Simulation summary

crystal, system, theory, remark, shortest bond from adsorbate O to surface Re [Å], largest change in carbon-oxygen bond length on adsorption [Å], largest change in oxygen-hydrogen bond length on adsorption [Å], maximum adsorption-induced C–C bond length change [Å]
CH3COOH adsorbed on bare Re(0001), "coverage 0.95 per nm², intact", r2SCAN+rVV10, "at best metastable, as a reacted form is lower in r2SCAN+rVV10", 2.19, -0.048, 0.043, -0.008